When hexagonal La3 Pt1 Rh2 Sn3 (P-62m) is calculated with r²SCAN, the field gradient Vzz (La) is -8.50 ×10²¹ V/m², the field gradient's asymmetry (La) is 0.91, the quadrupole coupling size (La) is 42.3 MHz, the highest NQR line (La) is 8.26 MHz, the field gradient Vzz (Rh) is 18.6 ×10²¹ V/m² and the field gradient's asymmetry (Rh) is 0.00.
We ran r²SCAN on tetragonal Ca1 Ru1 Sn1 (P4/nmm) and found that its mean Bader basin volume (Ca) is 15.3 Å³, its mean Bader basin volume (Ru) is 22.2 Å³ and its mean Bader basin volume (Sn) is 33.7 Å³.